[HSE06 + SOC] LaAlWO₆ (P312), holes: Seebeck coefficient at 900 K (doping 1e+18 per cm³) = 868 μV/K, Seebeck coefficient at 900 K (doping 1e+19 per cm³) = 669 μV/K, Seebeck coefficient at 900 K (doping 1e+20 per cm³) = 471 μV/K, Seebeck coefficient at 900 K (doping 1e+21 per cm³) = 277 μV/K